First-principles data

* Li2AcBS4 (space group #121), (100) face, 12.6 Å film: PET-MAD-S 1.6 (machine-learned potential) surface energy 0.72 J/m²
* CaNi3Al2 (space group #191), Ba substituting for Ca (Ba_Ca), 1 in 6: r²SCAN+rVV10 substitution energy 1.27 eV
* ordered CdSe0.5Te0.5 (space group #129), (100) face, 6.2 Å film: r2SCAN meta-GGA density of states within about 0.2 eV of the Fermi level 0.292 states/eV per atom
* Ca3Ni4Cu4 (space group #121), Fe substituting for Cu (Fe_Cu), 1 in 12: r2SCAN meta-GGA lattice constant a 7.210 Å, lattice constant c 7.205 Å, mean distance from the doped site to its 4 nearest neighbours 2.296 Å, change in volume per atom 0.409 %
* Ca3S5O (space group #44): r2SCAN meta-GGA formation energy -1.61 eV per atom
* Zr2TiNi (space group #99): AM05 lowest optical phonon at the zone centre (negative if imaginary) 117.8 cm⁻¹
* Zr4CSb2As, (11-20) slab, about 7 Å thick, with Bi for the outermost Sb: HSE03 computed band gap 0.00 eV
* Sc3GaO6 (space group #148), Ge substituting for Ga (Ge_Ga) (site 1 of 2), 1 in 4: DFT (PBEsol) (remark: doubtful) net spin moment of the cell 0.173 μB, largest spin moment on one atom 0.014 μB
* LaYPdCu (space group #216), Ag substituting for Cu (Ag_Cu), 1 in 8: DFT (PBEsol) substitution energy -0.23 eV
* Be2Zn3SSe4 (space group #119), P substituting for S (P_S), 1 in 5: r2SCAN meta-GGA substitution energy 2.66 eV
* SrCaCoMoO6 (space group #82): MS-PBEl density of states within about 0.4 eV of the Fermi level 0.122 states/eV per atom, spin polarisation near the Fermi level 82.49 %, largest spin moment on one atom 0.942 μB
* D024 TiPt3: optB86b-vdW (remark: doubtful: it includes the strain energy of another functional's geometry) formation energy -0.87 eV per atom